First-principles data

Within r2SCAN, ordered Cd0.75Zn0.25Se0.5Te0.5 in Amm2 is found to have an electron effective mass of 0.10 electron masses.
Within PET-OMAD-S (machine-learned potential), Ga4 In2 P5 Sb1 in Cm is found to have a formation energy of -0.25 eV per atom.